Calculated properties

r2SCAN+rVV10 predicts that TlSbO3 (P-31c) has a formation energy per atom of -1.4 eV/atom.
r²SCAN gives HfW7 (C2/m) a formation energy per atom of 0.0 eV/atom.